Calculated properties

DFT (r2SCAN) predicts that Fe<sub>2</sub>BaSe<sub>3</sub> (No. 38) has a density of 5.30 g/cm³, an energy above competing phases of -23 meV/atom and a cohesive energy of 4.25 eV/atom.